DFT results

| crystal | space group | system | functional | Seebeck coefficient at 900 K and a carrier concentration of 1e+18 cm⁻³ [μV K⁻¹] | Seebeck coefficient at 900 K and a carrier concentration of 1e+19 cm⁻³ [μV K⁻¹] | Seebeck coefficient at 900 K and a carrier concentration of 1e+20 cm⁻³ [μV K⁻¹] |
|---|---|---|---|---|---|---|
| YAgZnF6 | #163 | n-type carriers | HSE06 + SOC | -561 | -364 | -180 |